Simulation summary

DFT-r2SCAN gives an In atom (with a share of the trapped electrons; neighbours O at 2.09 and 2.35 Å; nearest metal Zn at 2.77 Å; 1.39 Å from the defect) at an O vacancy (charge 0; the missing O was bonded to 2 In and 2 Zn; nearest metals In at 1.4 Å, Zn at 1.8 Å, In at 2.4 Å, Zn at 2.8 Å and In at 3.8 Å) in InGaZnO₄ with an amorphous structure (remark: such values missed their lab check, which had only other elements; a learned potential made the glass) a ¹¹⁵In nuclear quadrupole coupling constant (C_Q) of -588 MHz and an asymmetry ηQ of the quadrupole coupling tensor of 0.48.